Computed values

## BaBi2Mg2 (Pnma, No. 62), temperature: 300
r²SCAN+rVV10 results
lattice thermal conductivity in its best direction at 300 K by the Boltzmann equation in r2SCAN: 1.74 W/(m K)
mean lattice thermal conductivity with one isotope of each element at 300 K by the Boltzmann equation in r2SCAN: 1.21 W/(m K)
share of the heat-carrying phonons' scattering that is by four-phonon collisions at 300 K by the Boltzmann equation in r2SCAN: 18.0 %
free path beyond which half of the heat is carried at 300 K by the Boltzmann equation in r2SCAN: 13.8 nm
lattice thermal conductivity along a at 300 K by the Boltzmann equation in r2SCAN: 0.83 W/(m K)
lattice thermal conductivity along b at 300 K by the Boltzmann equation in r2SCAN: 1.74 W/(m K)

## (10-10)-oriented MoP2Ru surface (P63/mmc, No. 194)
r2SCAN results
work function: 4.9 eV

## Ag5Ca (P6/mmm, No. 191)
r2SCAN results
energy of formation: -0.2 eV per atom

## Lu4Cu3ZnSn4 (P3m1)
r2SCAN results
volume: 21 Å³ per atom

## (0001)-oriented MoPaReU3 surface (P3m1, No. 156)
r²SCAN+rVV10 results
surface energy: 2.4 J/m²

## InAl4BiSb4 (R3m), (11-20) surface
r²SCAN+rVV10 results
surface energy: 0.7 J/m²

## AlW3 (Pm-3n, No. 223)
r2SCAN results
root-mean-square Fermi velocity: 5.72 10⁵ m/s
plasma frequency along a: 4.64 eV
plasma frequency along b: 4.64 eV
plasma frequency along c: 4.64 eV

## TaVO5 (P4/n)
r²SCAN+U results
energy of formation: -2.8 eV per atom

## BaCaS4SeSnSr2 (P1, No. 1)
r²SCAN+rVV10 results
calculated band gap: 1.8 eV

## LiTa8Mo4N16 (P4/mmm)
r²SCAN+rVV10 results
ratio of the second-greatest to the greatest of the three principal plasma energies: 1
share of sunlight that a flat surface absorbs: 35 %
transmittance of daylight through a film 10 nm thick: 32 %
plasmonic quality −ε1/ε2 at 633 nm: 0.00
reflectance at 633 nm: 70 %
contrast of the reflectance between polarisations at 633 nm: 25 points

## As2MgZn2 (P-3m1, No. 164)
HSEsol results
remark: without LO-TO splitting
top optical phonon: 245 cm⁻¹

## LiPd2Te (Fm-3m)
r2SCAN results
energy of formation: -0.5 eV per atom

## O4TaV (P-421m, No. 113)
r²SCAN+U results
net moment: 0.0 μB per atom

## BaGe2Te5 (R32, No. 155)
r²SCAN+rVV10 results
energy of formation: -0.5 eV per atom

## Al2Cr3Ge4 (Pmmn, No. 59)
r2SCAN results
energy of formation: 0.0 eV per atom

## Ca4F6O2 (Cmmm, No. 65)
r²SCAN+rVV10 results
density: 3.20 g/cm³
energy above competing phases: 94 meV/atom
cohesive energy: 5.34 eV/atom